First-principles data

At the rev-vdW-DF2//r²SCAN+rVV10 level, the reaction AlH3(NMe3) → AlH3* + NMe3 (AlH3(NMe3) = trihydrido(trimethylamine)aluminium) at a full inhibitor layer of (dimethylamino)trimethylsilane (bound by SiMe3(NMe2) + H* → SiC3H9* + C2H7N; 2.8 per nm²), less one molecule per cell, on non-crystalline SiO₂ with 4.1 surface OH groups per square nanometer (1.45 nm² cell) (remark: not checked against measurements; one patch of a glass that a learned potential made; the slab has a lower form) shows a reaction energy (from the separated reactants to the separated products) of 0.48 eV.

At the HSE06-D3(BJ)//r²SCAN+rVV10 level, the reaction O-H* + Hf(NMe2)4 → O-Hf(NMe2)3* + HNMe2 (Hf(NMe2)4 = tetrakis(dimethylamido)hafnium) at a full inhibitor layer of butanoic acid (bound by nPrCOOH + OH* → C4H7O2* + H2O; 5.0 per nm²), less one molecule per cell, on non-crystalline HfO₂ with 6.7 surface OH groups per square nanometer (1.19 nm² cell) (remark: not checked against measurements; a surface atom is drawn up, over an unknown barrier; one patch of a glass that a learned potential made) shows a reaction energy (from the separated reactants to the adsorbed products) of -0.57 eV and a reaction energy (from the separated reactants to the separated products) of -0.25 eV.